First-principles data

| Formula | Symmetry | Theory | Remark | Bulk elastic modulus [GPa] |
|---|---|---|---|---|
| monoclinic tantalum tin oxide (Ta2SnO6) | C2/m | MACE-MPA-0 (machine-learned potential) | - | 106 |
| trigonal GeSiTa | P3_112 | PBEsol | - | 181 |
| hexagonal AsC2Hf4Sb | P-6m2 | PBEsol | - | 166 |
| tetragonal Ge4Nb2Sb4TaV | I4mm | PET-OMat-S (machine-learned potential) | - | 118 |
| monoclinic SbSiTe2Y4 | P2/m | PBEsol | - | 66 |
| cubic intermetallic TaRhCu4 | F-43m | PBEsol | - | 221 |
| tetragonal Br2Cl2Cs2Mg | I4/mmm | revPBE0 | - | 13 |
| Nb3Mo13 | Pm-3m | r2SCAN | - | 255 |
| monoclinic lanthanum yttrium bismuth telluride (La5YBi2Te4) | C2 | PET-OMAD-S (machine-learned potential) | - | 60 |
| CrAl2 | I41/amd | MACE-MPA-0 (machine-learned potential) | - | 87 |
| hexagonal intermetallic Nb2CoNi3 | P6_3/mmc | r2SCAN | doubtful | 171 |
| orthorhombic intermetallic Ti2Co7 | Fmmm | PBEsol | - | 212 |
| orthorhombic manganese aluminum germanide (MnAl2Ge) | Cmcm | PET-OMat-S (machine-learned potential) | - | 119 |
| monoclinic potassium germyl (KGeH3) | P2_1/m | PBEsol | - | 13 |
| triclinic La3PSb5Y3 | P1 | PET-OMat-S (machine-learned potential) | - | 56 |
| tetragonal intermetallic ScTaAu8 | P4/m | PBEsol | - | 175 |
| orthorhombic calcium gold silver nitride (Ca4AuAgN2) | Amm2 | PBEsol | - | 62 |
| hexagonal potassium hafnium hydride (K2HfH6) | P-62m | PET-OMAD-S (machine-learned potential) | - | 35 |
| cubic titanium selenide (Ti3Se) | Pm-3n | PET-OMat-S (machine-learned potential) | - | 100 |
| orthorhombic intermetallic MgPt3 | Cmmm | EAM (force field) | doubtful: it relaxed to a cell whose proportions differ from the given one's by over 8% | 198 |
| trigonal O6RuTeTl | P312 | PBEsol | - | 43 |
| monoclinic BrCuI2 | P2_1/m | PBEsol | - | 17 |
| monoclinic intermetallic La3LuCo2Sn5 | Cm | PET-OMat-S (machine-learned potential) | - | 65 |
| monoclinic cobalt phosphosulfide (CoPS) | P2_1/c | PBEsol | - | 174 |